Simulation summary

| Crystal | System | Method | Remark | Lower limit of log10 of the uptake rate on Ru(0001) over that on SiOCH (250 °C) | Lower limit of log10 of the uptake rate on Ru(0001) over that on SiOCH (350 °C) | Upper limit of log10 of the uptake rate on Ru(0001) over that on SiOCH (250 °C) | Upper limit of log10 of the uptake rate on Ru(0001) over that on SiOCH (350 °C) |
|---|---|---|---|---|---|---|---|
| pristine Ru(0001) against a methylated amorphous SiO₂ model of SiOCH bearing 2.8 Si-CH₃ and 1.4 OH groups per nm² | initial uptake of tricarbonyl(trimethylenemethane)ruthenium after the inhibitor trimethylamine (100 Pa; a layer with a one-molecule gap in each cell wherever it stays), precursor pressure of 10 Pa | transition-state theory on rev-vdW-DF2//r²SCAN+rVV10 (no better than guessing on published processes) | this method missed its lab check on sticking probabilities; first steps on ideal surfaces, not a film's selectivity; one patch of a glass that a learned potential made; the limits are for a further step that takes 1 s or no time; the slab may have a lower form; this approach missed its lab check on selectivity; uptake on Ru(0001) is rough; uptake on SiOCH may be too low | 7.0 | 5.9 | 9.4 | 10.0 |